zinc-blende SiGe, interstitial H (H_i), chemically ordered alloy, total spin moment of 0 μ_B in the +1 charge state and 1 μ_B in the 0 charge state, with the 0 state in a metastable geometry
functional: HISS
remark: one charge is never the lowest (negative U); such values missed their lab check
full width at half maximum of the emission band at 0 K for electron capture at charge +1: 0.08 eV
FWHM at 0 K of the luminescence from hole capture by a centre of charge 0: 0.13 eV

sapphire (Al2O3), interstitial Au (Au_i), overall spin moment 1 μB when the defect charge is +2, 0 μB when it is +1
functional: HISS
remark: the same atoms are lower as another defect; it has rearranged away from the named sites; such values missed their lab check
full width at half maximum of the emission band at 0 K for electron capture at charge +2: 0.62 eV
FWHM at 0 K of the luminescence from hole capture by a centre of charge +1: 0.55 eV

Ge, interstitial vanadium, overall spin moment 3 μB when the defect charge is +2, 4 μB when it is +1
functional: HISS
remark: such values missed their lab check
full width at half maximum of the emission band at 0 K for electron capture at charge +2: 0.04 eV
FWHM at 0 K of the luminescence from hole capture by a centre of charge +1: 0.04 eV

monoclinic HfO2, As substitutional on O (As_O), O site with 3 Hf ligands, mean bond length 2.08 Å, net spin moment 1 μB when the charge is +2 and 0 μB when it is +1, metastable geometry at charge +1
functional: hybrid DFT (HSE06)
remark: it has rearranged away from the named sites; one charge is never the lowest (negative U); such values missed their lab check
full width at half maximum of the emission band at 0 K for electron capture at charge +2: 0.50 eV

β-Si3N4, Si vacancy (V_Si), overall spin moment 2 μB when the defect charge is 0, 1 μB when it is -1
functional: hybrid DFT (HSE06)
remark: such values missed their lab check
full width at half maximum of the emission band at 0 K for electron capture at charge 0: 0.57 eV

AlN, antisite N on the Al sublattice (N_Al), spin state with total moment 1 μB for defect charge +3 and 0 μB for defect charge +2, metastable form of the defect at charge +2
functional: hybrid DFT (HSE06)
remark: such values missed their lab check
full width at half maximum of the emission band at 0 K for electron capture at charge +3: 0.58 eV

bixbyite In2O3, O vacancy (V_O), overall spin moment 0 μB when the defect charge is +2, 1 μB when it is +1
functional: DD-r2SCAN
remark: the host also self-traps holes; such values missed their lab check
FWHM at 0 K of the luminescence from hole capture by a centre of charge +1: 0.42 eV

monoclinic Ga2O3, Ga vacancy (V_Ga), Ga site with 4 O ligands, mean bond length 1.84 Å, net spin moment 1 μB when the charge is -2 and 0 μB when it is -3, metastable geometry at charge -2
functional: DFT (r2SCAN)
remark: one charge is never the lowest (negative U); such values missed their lab check
full width at half maximum of the emission band at 0 K for electron capture at charge -2: 0.56 eV

GaN, Si–vacancy defect pair (Si_Ga–V_N), overall spin moment 0 μB when the defect charge is +2, 1 μB when it is +1
functional: DD-r2SCAN
remark: the pair isn't bound at some charges; such values missed their lab check
full width at half maximum of the emission band at 0 K for electron capture at charge +2: 0.38 eV
FWHM at 0 K of the luminescence from hole capture by a centre of charge +1: 0.39 eV

diamond cubic Si (Fd-3m), Ag on Si's site next to interstitial H, net spin 2 μB at charge 0 and 1 μB at charge -1
functional: DD-r2SCAN
remark: the spin is unsure; such values missed their lab check
full width at half maximum of the emission band at 0 K for electron capture at charge 0: 0.09 eV
FWHM at 0 K of the luminescence from hole capture by a centre of charge -1: 0.11 eV

GaAs, Re substitutional on Ga (Re_Ga), overall spin moment 1 μB when the defect charge is +1, 0 μB when it is 0
functional: DFT (r2SCAN)
remark: such values missed their lab check
full width at half maximum of the emission band at 0 K for electron capture at charge +1: 0.09 eV

4H-SiC, Ni substitutional on Si (Ni_Si), Si(h) site, total magnetization 3 μ_B (q = -1) and 2 μ_B (q = -2)
functional: hybrid DFT (HSE06)
remark: such values missed their lab check
full width at half maximum of the emission band at 0 K for electron capture at charge -1: 0.37 eV
FWHM at 0 K of the luminescence from hole capture by a centre of charge -2: 0.36 eV